formula, space group, case, method, remark, result
Ge₂SnO₄, #12, -, DFT-r2SCAN, -, density 5.429 g/cm³; mean distance to the nearest neighbour 1.951 Å; lattice constant a 14.22 Å; lattice constant b 3.154 Å; lattice constant c 4.641 Å; β of the conventional cell 105.6 °
InB₃N₂P₂, #25, (010) in-plane biaxial strain of +1.5%, optB88-vdW, doubtful: the gap is so narrow that the bands may be crossed or inverted, calculated smallest direct gap 0.467 eV